## monoclinic HfO₂ in P2₁/c, no. 14, O–Zr defect pair (Oᵢ–Zr_Hf), charge -1, spin 1/2, about C1 symmetry, nucleus: Hf with 8 O at 2.06 to 2.31 Å, 2.1 Å from the atom with the most spin
r2SCAN on HSE06 geometries results
remark: this charge is never the stable one
atomic spin population (Voronoi partitioning): -0.014 electrons

## 4H-SiC, vacancy–S defect pair (VSi–SC), 4H polytype, charge -1, spin 1/2, on the hexagonal site of C and the quasi-cubic site of Si, about C1 symmetry, nucleus: Si with 4 C at 1.84 to 1.89 Å, 1.84 Å from the atom with the most spin
PBEsol on HSE06 geometries results
atomic spin population (Voronoi partitioning): 0.012 electrons